DFT results

formula & system & method & remark & result \\
\hline
polar orthorhombic (Pca21) ZrO2 with La on 6.25% of the cation sites and H on 3.12% of the anion sites & stress-free, one quasi-random Zr30La2O62H2 cell, single domain, axis 1 the long one and 3 along the polarization as counted from fluorite & LDA & not checked against measurements & piezoelectric constant d33 -3.9 pm/V; piezoelectric constant d31 -0.8 pm/V; piezoelectric constant d32 -2.7 pm/V; piezoelectric constant d15 -2.0 pm/V; piezoelectric constant d24 8.1 pm/V; piezoelectric constant d33,f of a clamped film (along c) -5.14 pm/V \\
wurtzite GaN co-doped with Zn (16.7% of cation sites) and Zr (16.7% of cation sites) & zero stress, one Ga$_{32}$Zn$_{8}$Zr$_{8}$N$_{48}$ special quasirandom structure (SQS), single-domain & LDA & the same calculation in r2SCAN+rVV10 missed its lab check & piezoelectric constant d33 11.3 pm/V; piezoelectric constant d31 -4.5 pm/V; piezoelectric constant d15 -4.2 pm/V; piezoelectric constant d33,f of a clamped film (along c) 7.26 pm/V \\
wurtzite Al$_{0.67}$Sc$_{0.33}$N doped with 12.5% La on the cation sites & zero stress, one Al$_{26}$Sc$_{16}$La$_{6}$N$_{48}$ special quasirandom structure (SQS), single-domain & PBEsol & the same calculation in r2SCAN+rVV10 missed its lab check & piezoelectric constant d33 25.2 pm/V; piezoelectric constant d31 -10.3 pm/V; piezoelectric constant d15 -5.6 pm/V; piezoelectric constant d33,f of a clamped film (along c) 12.57 pm/V \\
wurtzite Al$_{0.83}$Sc$_{0.17}$N doped with 16.7% Gd on the cation sites & zero stress, one Al$_{32}$Sc$_{8}$Gd$_{8}$N$_{48}$ special quasirandom structure (SQS), single-domain & r2SCAN & the same calculation in r2SCAN+rVV10 missed its lab check & piezoelectric constant d33 14.8 pm/V; piezoelectric constant d31 -6.0 pm/V; piezoelectric constant d15 -4.0 pm/V; piezoelectric constant d33,f of a clamped film (along c) 8.56 pm/V \\
wurtzite GaN co-doped with Be (8.33% of cation sites) and Si (8.33% of cation sites) & zero stress, one Ga$_{40}$Be$_{4}$Si$_{4}$N$_{48}$ special quasirandom structure (SQS), single-domain & LDA & the same calculation in r2SCAN+rVV10 missed its lab check & piezoelectric constant d33 2.4 pm/V; piezoelectric constant d31 -1.3 pm/V; piezoelectric constant d15 -2.8 pm/V; piezoelectric constant d33,f of a clamped film (along c) 1.73 pm/V \\
Pca2₁ ZrO$_{2}$ with 12.5% Cr on cation sites, compensated by vacancies on 3.12% of O sites & zero external stress, one Zr$_{28}$Cr$_{4}$O$_{62}$ SQS supercell, one domain, index 1 for the long axis and 3 for the polar axis, pointing along P relative to fluorite & HSE06 & not checked against measurements & piezoelectric constant d33 -1.5 pm/V; piezoelectric constant d31 -2.2 pm/V; piezoelectric constant d32 -2.3 pm/V; piezoelectric constant d15 -2.2 pm/V; piezoelectric constant d24 7.9 pm/V; piezoelectric constant d33,f of a clamped film (along c) -2.82 pm/V \\
Pca2₁ ZrO$_{2}$ with 6.25% Lu on cation sites, compensated by vacancies on 1.56% of O sites & zero external stress, one Zr$_{30}$Lu$_{2}$O$_{63}$ SQS supercell, one domain, index 1 for the long axis and 3 for the polar axis, pointing along P relative to fluorite & r2SCAN+rVV10 & not checked against measurements & piezoelectric constant d33 -2.3 pm/V; piezoelectric constant d31 -1.4 pm/V; piezoelectric constant d32 -3.2 pm/V; piezoelectric constant d15 -2.2 pm/V; piezoelectric constant d24 8.7 pm/V; piezoelectric constant d33,f of a clamped film (along c) -3.84 pm/V \\
wurtzite AlN co-doped with Mg (8.33% of cation sites) and V (4.17% of cation sites) & zero stress, one Al$_{42}$Mg$_{4}$V$_{2}$N$_{48}$ special quasirandom structure (SQS), single-domain & HSE06 & the same calculation in r2SCAN+rVV10 missed its lab check & piezoelectric constant d33 6.2 pm/V; piezoelectric constant d31 -2.5 pm/V; piezoelectric constant d15 -2.5 pm/V; piezoelectric constant d33,f of a clamped film (along c) 4.60 pm/V \\
wurtzite GaN co-doped with Mg (25% of cation sites) and Zr (25% of cation sites) & zero stress, one Ga$_{24}$Mg$_{12}$Zr$_{12}$N$_{48}$ special quasirandom structure (SQS), single-domain & r2SCAN+rVV10 & this method missed its lab check & piezoelectric constant d33 29.8 pm/V; piezoelectric constant d31 -10.5 pm/V; piezoelectric constant d15 -3.6 pm/V; piezoelectric constant d33,f of a clamped film (along c) 15.72 pm/V \\
polar orthorhombic (Pca21) ZrO2 with S on 6.25% of the anion sites & mechanically free, Zr$_{32}$O$_{60}$S$_{4}$ cell, monodomain, long axis as 1, polarization as 3, sign of P taken from the fluorite reference & r2SCAN+rVV10 & not checked against measurements & piezoelectric constant d33 -3.2 pm/V; piezoelectric constant d31 0.0 pm/V; piezoelectric constant d32 -6.0 pm/V; piezoelectric constant d15 -3.6 pm/V; piezoelectric constant d24 9.7 pm/V; piezoelectric constant d33,f of a clamped film (along c) -5.55 pm/V \\
wurtzite Al$_{0.75}$Sc$_{0.25}$N co-doped with Mg (8.33% of cation sites) and Ti (8.33% of cation sites) & zero stress, one Al$_{28}$Sc$_{12}$Ti$_{4}$Mg$_{4}$N$_{48}$ special quasirandom structure (SQS), single-domain & r2SCAN+rVV10 & this method missed its lab check & piezoelectric constant d33 24.4 pm/V; piezoelectric constant d31 -8.7 pm/V; piezoelectric constant d15 -2.2 pm/V; piezoelectric constant d33,f of a clamped film (along c) 12.92 pm/V \\
Ga/Ta co-substituted Pca2₁ ZrO$_{2}$ (Ga on 6.25% of cation sites, Ta on 6.25% of cation sites) & zero external stress, one Zr$_{28}$Ga$_{2}$Ta$_{2}$O$_{64}$ SQS supercell, one domain, index 1 for the long axis and 3 for the polar axis, pointing along P relative to fluorite & HSE06 & not checked against measurements & piezoelectric constant d33 -2.0 pm/V; piezoelectric constant d31 -9.7 pm/V; piezoelectric constant d32 -2.6 pm/V; piezoelectric constant d15 -8.3 pm/V; piezoelectric constant d24 9.5 pm/V; piezoelectric constant d33,f of a clamped film (along c) -4.65 pm/V \\
Pca2_1 HfO$_{2}$:(Y,Si) with 6.25% Y and 3.12% Si on the cation sublattice and 1.56% charge-compensating V_O on the O sublattice & zero external stress, one Hf$_{29}$Y$_{2}$SiO$_{63}$ SQS supercell, one domain, index 1 for the long axis and 3 for the polar axis, pointing along P relative to fluorite & LDA & not checked against measurements & piezoelectric constant d33 -1.3 pm/V; piezoelectric constant d31 0.2 pm/V; piezoelectric constant d32 -1.9 pm/V; piezoelectric constant d15 2.9 pm/V; piezoelectric constant d24 11.8 pm/V; piezoelectric constant d33,f of a clamped film (along c) -1.90 pm/V \\
wurtzite AlN doped with 16.7% Gd on the cation sites & zero stress, one Al$_{40}$Gd$_{8}$N$_{48}$ special quasirandom structure (SQS), single-domain & r2SCAN+rVV10 & this method missed its lab check & piezoelectric constant d33 8.0 pm/V; piezoelectric constant d31 -3.6 pm/V; piezoelectric constant d15 -4.5 pm/V; piezoelectric constant d33,f of a clamped film (along c) 5.24 pm/V \\
Pca2₁ Hf$_{0.5}$Zr$_{0.5}$O$_{2}$ with 6.25% Sm on cation sites, compensated by vacancies on 1.56% of O sites & zero external stress, one Hf$_{15}$Zr$_{15}$Sm$_{2}$O$_{63}$ SQS supercell, one domain, index 1 for the long axis and 3 for the polar axis, pointing along P relative to fluorite & PBEsol & not checked against measurements & piezoelectric constant d33 -2.6 pm/V; piezoelectric constant d31 -1.8 pm/V; piezoelectric constant d32 -2.8 pm/V; piezoelectric constant d15 -2.8 pm/V; piezoelectric constant d24 8.6 pm/V; piezoelectric constant d33,f of a clamped film (along c) -4.15 pm/V \\
wurtzite AlN with Mg on 8.33% of the cation sites and O on 8.33% of the anion sites & zero stress, one Al$_{44}$Mg$_{4}$N$_{44}$O$_{4}$ special quasirandom structure (SQS), single-domain & PBEsol & the same calculation in r2SCAN+rVV10 missed its lab check & piezoelectric constant d33 7.2 pm/V; piezoelectric constant d31 -3.0 pm/V; piezoelectric constant d15 -3.4 pm/V; piezoelectric constant d33,f of a clamped film (along c) 5.23 pm/V \\
wurtzite AlN with Zn on 16.7% of the cation sites and V on 8.33% of the cation sites & stress-free, one quasi-random Al36Zn8V4N48 cell, single domain & HSE06 & the same calculation in r2SCAN+rVV10 missed its lab check & piezoelectric constant d33 5.4 pm/V; piezoelectric constant d31 -2.1 pm/V; piezoelectric constant d15 -2.1 pm/V; piezoelectric constant d33,f of a clamped film (along c) 3.98 pm/V \\
polar orthorhombic (Pca21) ZrO2 with Y on 3.12% of the cation sites and F on 1.56% of the anion sites & stress-free, one quasi-random Zr31YO63F cell, single domain, axis 1 the long one and 3 along the polarization as counted from fluorite & PBEsol & not checked against measurements & piezoelectric constant d33 -2.4 pm/V; piezoelectric constant d31 -2.3 pm/V; piezoelectric constant d32 -3.0 pm/V; piezoelectric constant d15 -3.1 pm/V; piezoelectric constant d24 9.5 pm/V; piezoelectric constant d33,f of a clamped film (along c) -4.17 pm/V \\
wurtzite AlN with Mg on 4.17% of the cation sites and V on 2.08% of the cation sites & stress-free, one quasi-random Al45Mg2VN48 cell, single domain & LDA & the same calculation in r2SCAN+rVV10 missed its lab check & piezoelectric constant d33 6.8 pm/V; piezoelectric constant d31 -2.7 pm/V; piezoelectric constant d15 -3.1 pm/V; piezoelectric constant d33,f of a clamped film (along c) 4.96 pm/V \\
wurtzite Al$_{0.75}$Sc$_{0.25}$N doped with Ti (18.8% of cation sites), charge-compensated by cation vacancies (6.25% of cation sites) & zero stress, one Al$_{24}$Sc$_{12}$Ti$_{9}$N$_{48}$ special quasirandom structure (SQS), single-domain & r2SCAN+rVV10 & this method missed its lab check & piezoelectric constant d33 65.9 pm/V; piezoelectric constant d31 -21.1 pm/V; piezoelectric constant d15 -1.0 pm/V; piezoelectric constant d33,f of a clamped film (along c) 25.85 pm/V \\
wurtzite ZnO with S on 4.17% of the anion sites & stress-free, Zn48O46S2 cell, single domain & HSE06 & the same calculation in r2SCAN+rVV10 missed its lab check & piezoelectric constant d33 9.6 pm/V; piezoelectric constant d31 -4.7 pm/V; piezoelectric constant d15 -10.0 pm/V; piezoelectric constant d33,f of a clamped film (along c) 5.27 pm/V \\
wurtzite GaN with Hf on 18.8% of the cation sites and compensating vacancies on 6.25% of the cation sites & stress-free, one quasi-random Ga36Hf9N48 cell, single domain & PBEsol & the same calculation in r2SCAN+rVV10 missed its lab check; functionals disagree widely & piezoelectric constant d33 9.0 pm/V; piezoelectric constant d33,f of a clamped film (along c) 5.53 pm/V \\
W-doped polar orthorhombic (Pca2_1) Hf$_{0.5}$Zr$_{0.5}$O$_{2}$ with W on 6.25% of the cation sites and compensating vacancies on 3.12% of the cation sites & zero external stress, one Zr$_{15}$Hf$_{14}$W$_{2}$O$_{64}$ SQS supercell, one domain, index 1 for the long axis and 3 for the polar axis, pointing along P relative to fluorite & r2SCAN & not checked against measurements & piezoelectric constant d33 -2.9 pm/V; piezoelectric constant d31 -11.8 pm/V; piezoelectric constant d32 -2.7 pm/V; piezoelectric constant d15 -7.3 pm/V; piezoelectric constant d24 5.4 pm/V; piezoelectric constant d33,f of a clamped film (along c) -5.85 pm/V \\
In/Nb co-substituted Pca2₁ ZrO$_{2}$ (In on 12.5% of cation sites, Nb on 12.5% of cation sites) & zero external stress, one Zr$_{24}$In$_{4}$Nb$_{4}$O$_{64}$ SQS supercell, one domain, index 1 for the long axis and 3 for the polar axis, pointing along P relative to fluorite & HSE06 & not checked against measurements & piezoelectric constant d33 -2.9 pm/V; piezoelectric constant d31 -16.3 pm/V; piezoelectric constant d32 -2.1 pm/V; piezoelectric constant d15 -9.1 pm/V; piezoelectric constant d24 6.8 pm/V; piezoelectric constant d33,f of a clamped film (along c) -5.65 pm/V \\